DFT-HSE06 run on interstitial H near the interface of SiO2 on Si(111), 0.1 Å into the amorphous SiO2 from interface 2, bonded to 2 Si at charge +1, bonded to 1 Si at charge -1 (remark: one site in one model; this method missed its lab check) finished: +1/-1 trap level above the silicon valence band edge = 0.90 eV, (+1/-1) charge transition level below the CBM of Si = 0.23 eV, E_t − E_v (+1/-1), a-SiO2 = 4.55 eV, E_c − E(+1/-1), amorphous SiO2 = 2.93 eV